DFT results

PBEsol on HSE06 geometries run on zinc-blende GaAs in F-43m, As on Ga's site next to Ga on As's site, charge -1, spin 1/2, about C3v symmetry, nucleus: As with 1 Ga at 2.49 Å and 3 As at 2.52 to 2.53 Å, part of the defect, 2.52 Å from the atom with the most spin (remark: this charge is never the stable one) finished: ⁷⁵As nuclear quadrupole coupling constant = -148 MHz, spin-up minus spin-down electron count in the atom's Voronoi cell = 0.142 electrons